Calculated properties

| Crystal | Symmetry | Functional | Result |
|---|---|---|---|
| ZrBaO3 | I4/mcm, No. 140 | DFT-r2SCAN | compression modulus 161 GPa |
| (01-11) Al2Mg2Se4S surface | P3m1, No. 156 | r2SCAN+rVV10 | E_surf 0.6 J/m² |
| Zn2Zr4O | C2/m, No. 12 | anisotropic Eliashberg theory in r2SCAN | anisotropic Eliashberg T_c (r2SCAN, with any spin-orbit correction) 6.6 K |
| GaInZnO4 | R3m, No. 160 | AMSET without the carriers' screening of phonons (r2SCAN's bands fitted to HSE06's, with spin-orbit coupling) | hole mobility at p = 10¹⁹ cm⁻³ and 300 K (AMSET) 5 cm²/Vs |